formula & case & functional & remark & ¹⁷O NMR quadrupolar coupling parameter C_Q [MHz] \\
\hline
InGaZnO4 in the amorphous state & O atom (bonded to 2 In and 2 Zn at 1.97 to 2.24 Å), defect-free, melt-quenched sample 1 & LAK on r²SCAN geometries & such values missed their lab check; a learned potential made the glass & -3.07 \\